According to WC, Mg3TeSe2 in Immm (+2% biaxial strain in (010), no Poisson relaxation) has an electron band mass of 0.25 m_e.